Computed values

We ran r²SCAN+rVV10 with HSE06 band edges on a Pnma YF3(010)/Fm-3m BaF2(110) stack and found that its valence offset (film less substrate) is 0.0500 eV and its conduction offset (film less substrate) is 1.53 eV.